Computed values

[GW (G₀W₀@LDA)] Al₃AsP₂ [P3m1], uniaxially strained by -1.2% along [0001]: calculated Eg (direct) = 2.763 eV
[PBEsol] Hf2Ag [I4/mmm], at 6 GPa: cell length a = 3.132 Å, unit cell dimension c = 11.61 Å, density = 13.55 g/cm³, average nearest-neighbour interatomic distance = 2.921 Å, minimum first-shell distance around Ag = 2.921 Å, longest Ag bond length in the first coordination shell = 3.132 Å
[HSE06@PBE] 10H-SZn, (0001) biaxial strain, ε = -1.6%: calculated VBM–CBM gap = 3.37 eV [expt.: unstrained SZn (β, F-43m): band gap = 3.6 eV (0 K)]
[PET-OMat-S (machine-learned potential)] Br₃Cu₆N [Fm3̄m]: polycrystalline longitudinal sound velocity = 3.212 km s⁻¹, transverse acoustic velocity vT in polycrystalline form = 0.974 km s⁻¹, elastic-constant Debye temperature TD = 127.3 K
[HSE06@PBE] ordered GaP₀.₅As₀.₅ [P4̄m2], (100) biaxial strain, ε = +0.5%: calculated VBM–CBM gap = 1.86 eV [expt.: unstrained GaP0.5As0.5 (alloy, F-43m): band gap = 2.05 eV]
[PET-OMat-S (machine-learned potential)] ordered Sc₀.₄In₀.₂Al₀.₄N [C2/m]: volume = 10.7 Å3/atom
[PBEsol] B2 CoTi: near-Fermi-level density of states (DOS, window half-width ≈ 0.2 eV) = 1.044 states/eV per atom, average vF = 3.225 10⁵ m/s, spin polarization near the Fermi level = 17.27 %, largest single-site spin moment (m_max) = 0.753 μ_B
[PBE] ordered Zr₀.₁₂₅Hf₀.₈₇₅Si [Cmmm] (remark: doubtful: it includes the strain energy of another functional's geometry): E_form = -0.47 eV atom⁻¹
[r2SCAN+D3(BJ)] As₂Te₃, ultrathin sheet: calculated VBM–CBM gap = 0.75 eV
[MACE-MPA-0 (machine-learned potential)] BaO₂Pb [Pma2]: volume = 21.0 Å3/atom
[TPSS] ordered GaP₀.₂As₀.₈ [R3m], (0001) biaxial strain, ε = +1.5%: harmonic mean of the directional hole effective masses = 0.114 mₑ
[PBEsol] AlBiO₆Sc₂ [R3]: calculated VBM–CBM gap = 2.75 eV